Calculations on a surface Cu atom (bonded to 8 Cu, and to Hf of the adsorbate; 0.3 Å below the adsorbate-free surface's top heavy atom) beside intact adsorbed HfCl4 on bare (100)-oriented copper surface (surface coverage 0.99 nm⁻²) with r2SCAN on r2SCAN+rVV10 geometries yield a Bader charge of Cu (ground state) of -0.41 e and a Bader charge of Cu (with the core hole, counting its charge) of 0.04 e.